Calculated properties

formula & case & functional & remark & A$_{iso}$(⁶⁹Ga) [MHz] & axial hyperfine coupling constant b of ⁶⁹Ga (with A∥ = a + 2b) [MHz] \\
\hline
GaN & gallium vacancy complexed with a silicon substitutional on gallium, charge +1, spin 3/2, about C1 symmetry, nucleus: Ga with 4 N at 1.93 to 1.94 Å, 1.93 Å from the atom with the most spin & r²SCAN on HSE06 geometries & a state with opposed spins is lower; the ground state is unsure; the isotropic part lacks core polarization; in a test radical the isotropic part was over 25% off the all-electron value & -36.8 & -0.37 \\
beta-Ga$_2$O$_3$ & gallium vacancy, charge +1, spin 1, on the Ga site with 4 O at a mean 1.84 Å, about C1 symmetry, nucleus: Ga with 6 O at 1.90 to 2.12 Å, 1.97 Å from the atom with the most spin & DD-PBE0 on HSE06 geometries & a lower, rearranged state exists; the state is in doubt; the isotropic part lacks core polarization & -41.3 & -0.47 \\